(NH$_2$ + H)/AlN(10$\bar{1}$0) (one Al-NH$_2$ bond per top Al, one N-H bond per top N), F atom (in F5W; bonded to W) of the adsorbed product of the step N-H* + WF6 → N-WF5* + HF, coverage 1.08 × 10¹⁴ cm⁻²
functional: r²SCAN on r²SCAN+rVV10 geometries
remark: the product may have lower forms
Bader charge of F (ground state): -0.68 e
Bader charge of F (with the core hole, counting its charge): 0.03 e
adsorbate's gain of Bader electrons with the core hole (which overstates the charge transfer): 0.33

NiAl (Pm$\bar{3}$m), interstitial F diffusion, rate-limiting transition state for 3D diffusion, F with 3 Al and 2 Ni neighbors
functional: DFT (r2SCAN)
Bader charge of F: -1.00 e
Bader volume of F: 8.8 Å³

fluorinated m-HfO$_2$($\bar{1}$11) slab with 18.3 F atoms per nm² of surface, surface F atom (bonded to Hf, and to Hf of the adsorbate; 0.5 Å below the adsorbate-free surface's top heavy atom; one of 3 alike) beside reacted HfI4 (split into HfI3 (on F) and I (on Hf)), coverage 0.76 × 10¹⁴ cm⁻²
functional: r²SCAN on r²SCAN+rVV10 geometries
remark: the surface is metastable, as it has a lower form; other products may be lower
Bader charge of F (ground state): -0.75 e
Bader charge of F (with the core hole, counting its charge): -0.03 e
range of the initial-state F 1s shifts over the like atoms (highest less lowest): 0.16 eV

wurtzite ZnO (P6$_3$mc), F–Mg complex (FO–MgZn), charge +1, atom: F with 1 Mg at 1.97 Å and 3 Zn at 2.21 to 2.27 Å, part of the defect
functional: DFT (r2SCAN)
Bader charge of F (ground state): -0.84 e

β-Si$_3$N$_4$(0001) slab terminated by 6.0 NH$_2$ and 6.0 NH per square nanometer of surface, F atom (bonded to W; one of 6 alike) of intact adsorbed WF6, coverage 0.67 × 10¹⁴ cm⁻²
functional: r²SCAN on r²SCAN+rVV10 geometries
Bader charge of F (ground state): -0.63 e
range of the initial-state F 1s shifts over the like atoms (highest less lowest): 0.25 eV

gaseous hexafluorobutadiene (C4F6), F atom (bonded to C; F-C 1.35 Å; one of 2 alike), isolated molecule
functional: r²SCAN on r²SCAN+rVV10 geometries
Bader charge of F (ground state): -0.64 e
Bader charge of F (with the core hole, counting its charge): 0.07 e

clean Cu(111) surface, F atom (bonded to Mo; F-Mo 1.83 Å; one of 2 alike) of intact adsorbed MoF6, coverage 1.14 × 10¹⁴ cm⁻²
functional: r²SCAN on r²SCAN+rVV10 geometries
remark: a charge-transfer final state, so the main line may lie higher
Bader charge of F (with the core hole, counting its charge): 0.03 e
adsorbate's gain of Bader electrons with the core hole (which overstates the charge transfer): 0.88

bare anatase-phase TiO$_2$ (101) substrate, F atom (bonded to Ti of the surface) of reacted MoF6 (split into F5Mo (on O and Ti) and F (on Ti)), coverage 0.86 × 10¹⁴ cm⁻²
functional: r²SCAN on r²SCAN+rVV10 geometries
remark: other products may be lower
Bader charge of F (ground state): -0.62 e
Bader charge of F (with the core hole, counting its charge): 0.04 e
adsorbate's gain of Bader electrons with the core hole (which overstates the charge transfer): 0.25

bare (110) face of RuAl, F atom (bonded to Ta, and to Al of the surface) of intact adsorbed TaF5, coverage 1.00 × 10¹⁴ cm⁻²
functional: r²SCAN on r²SCAN+rVV10 geometries
Bader charge of F (ground state): -0.85 e
Bader charge of F (with the core hole, counting its charge): -0.10 e
adsorbate's gain of Bader electrons with the core hole (which overstates the charge transfer): 0.44

hexagonal GaN, F–F complex (FN–FN), charge 0, atom: F with 3 Ga at 1.92 to 2.35 Å and 1 F at 2.46 Å, part of the defect
functional: DFT (r2SCAN)
Bader charge of F (ground state): -0.82 e

clean Al(111) surface, F atom (in F5W; bonded to W, and to Al of the surface; one of 2 alike) of reacted WF6 (split into F5W (on Al) and F (on Al)), coverage 0.91 × 10¹⁴ cm⁻²
functional: r²SCAN on r²SCAN+rVV10 geometries
remark: other products may be lower
Bader charge of F (ground state): -0.86 e
Bader charge of F (with the core hole, counting its charge): -0.11 e
adsorbate's gain of Bader electrons with the core hole (which overstates the charge transfer): 0.56
range of the initial-state F 1s shifts over the like atoms (highest less lowest): 0.13 eV

structurally distorted (100)-oriented cubic TaN with a bare surface, F atom (bonded to Ta of the surface; F-surface Ta 1.91 Å; one of 2 alike) of reacted NF3 (split into N (on Ta) and 3 × F (on Ta)), coverage 0.65 × 10¹⁴ cm⁻²
functional: r²SCAN on r²SCAN+rVV10 geometries
remark: the thin slab distorts; the surface is metastable, as it has a lower form; other products may be lower
Bader charge of F (ground state): -0.69 e
Bader charge of F (with the core hole, counting its charge): 0.00 e
adsorbate's gain of Bader electrons with the core hole (which overstates the charge transfer): 0.33
range of the initial-state F 1s shifts over the like atoms (highest less lowest): 0.19 eV

Ge-I, Si–F complex ($\mathrm{Si_{Ge}}$–$\mathrm{F_{i}}$), at the measured lattice, charge -1, atom: F with 1 Si at 1.79 Å, part of the defect
functional: DFT (r2SCAN)
Bader charge of F (ground state): -0.93 e

TiSi$_2$(001) (Strukturbericht C54, clean surface), F atom (in C4F5; bonded to C; F-C 1.36 Å; one of 4 alike) of reacted octafluorocyclobutane (split into F (on Ti), C4F5 (on Ti) and 2 × F (on Si and Ti)), coverage 0.64 × 10¹⁴ cm⁻²
functional: r²SCAN on r²SCAN+rVV10 geometries
remark: the thin slab distorts; the surface is metastable, as it has a lower form; other products may be lower
Bader charge of F (ground state): -0.68 e
Bader charge of F (with the core hole, counting its charge): 0.04 e
adsorbate's gain of Bader electrons with the core hole (which overstates the charge transfer): 0.37
range of the initial-state F 1s shifts over the like atoms (highest less lowest): 0.15 eV

clean α-Al$_2$O$_3$(0001), F atom (bonded to C; F-C 1.33 Å; one of 3 alike) of intact adsorbed hexafluorobutadiene, coverage 0.73 × 10¹⁴ cm⁻²
functional: r²SCAN on r²SCAN+rVV10 geometries
Bader charge of F (ground state): -0.66 e
Bader charge of F (with the core hole, counting its charge): 0.06 e
adsorbate's gain of Bader electrons with the core hole (which overstates the charge transfer): 0.22
range of the initial-state F 1s shifts over the like atoms (highest less lowest): 0.41 eV

monoclinic ZrO$_2$, F–H complex ($\mathrm{F_{i}}$–$\mathrm{H_{i}}$), charge 0, atom: F with 3 Zr at 2.14 to 2.42 Å and 6 O at 2.27 to 2.63 Å, part of the defect
functional: DFT (r2SCAN)
Bader charge of F (ground state): -0.80 e

bare NiSi(010), in the setting Pnma, whose b is the shortest axis, F atom (bonded to Si of the surface; one of 2 alike) of reacted octafluorocyclobutane (split into C4F6 (with no bond to the surface) and 2 × F (on Si)), coverage 0.89 per nm²
functional: r²SCAN on r²SCAN+rVV10 geometries
remark: the thin slab distorts; the surface is metastable, as it has a lower form; other products may be lower
Bader charge of F (ground state): -0.86 e
Bader charge of F (with the core hole, counting its charge): -0.08 e
adsorbate's gain of Bader electrons with the core hole (which overstates the charge transfer): 0.26

Si(100)-(2×1), with one H on each dimer atom, F atom (in F4S, which has no bond to the surface; bonded to S; F-S 1.56 Å; one of 2 alike) of reacted SF6 (split into F4S (with no bond to the surface) and 2 × F (on Si)), coverage 0.85 per nm²
functional: r²SCAN on r²SCAN+rVV10 geometries
remark: other products may be lower; less sure, as electrons probably drifted into a level that the hole pulls down
Bader charge of F (with the core hole, counting its charge): 0.04 e
adsorbate's gain of Bader electrons with the core hole (which overstates the charge transfer): 0.17

clean Ru(0001) surface, F atom (bonded to S; one of 2 alike) of intact adsorbed SF4, coverage 0.99 × 10¹⁴ cm⁻²
functional: r²SCAN on r²SCAN+rVV10 geometries
remark: at best metastable, as a reacted form is lower
Bader charge of F (ground state): -0.64 e
Bader charge of F (with the core hole, counting its charge): 0.01 e
adsorbate's gain of Bader electrons with the core hole (which overstates the charge transfer): 0.72

clean Co(0001) surface, F atom (bonded to 3 Co of the surface; one of 2 alike) of reacted XeF2 (split into Xe (with no bond to the surface) and 2 × F (on Co)), coverage 1.19 × 10¹⁴ cm⁻²
functional: r²SCAN on r²SCAN+rVV10 geometries
remark: other products may be lower
Bader charge of F (ground state): -0.70 e
Bader charge of F (with the core hole, counting its charge): -0.05 e
adsorbate's gain of Bader electrons with the core hole (which overstates the charge transfer): 0.39

excess fluorine atom in a-Ti$_{35}$Al$_{15}$N$_{50}$, in one cell, at the most stable site, with nearby atoms Al 1.82, Al 1.97, Ti 2.27 Å away
functional: DFT (r2SCAN)
remark: a learned potential made the glass
Bader charge of F: -0.94 e
rough partial volume of F: -0.5 Å³
largest displacement of a host atom (one of N): 0.20 Å

Pd2Si (P-62m), F migration by the interstitial mechanism, at the highest saddle for diffusion along [001], F next to 1 Si
functional: DFT (r2SCAN)
Bader charge of F: -0.91 e
Bader volume of F: 9.1 Å³

TiAl$_3$ (I4/mmm), interstitial F diffusion, highest TS for 2D diffusion in the (001) plane, F coordination: 3 Al + 1 Ti
functional: DFT (r2SCAN)
Bader charge of F: -1.08 e
Bader volume of F: 9.9 Å³

Mo (Im-3m), interstitial F, most stable site, F next to 4 Mo
functional: DFT (r2SCAN)
Bader charge of F: -0.82 e
Bader volume of F: 7.3 Å³